Computed values

[ωB97X-D3(BJ)] gas-phase ligand exchange Ti(N(CH3)2)2Cl2 + Al(CH3)3 → Ti(N(CH3)2)2(CH3)Cl + Al(CH3)2Cl: TS entropy at 298 K and 1 bar relative to separated reactants (singlet pathway, step 1 of 2) = -208.4 J/(mol K), ΔZPE‡ relative to separated reactants (singlet path, step 1 of 2) = 7.4 kJ/mol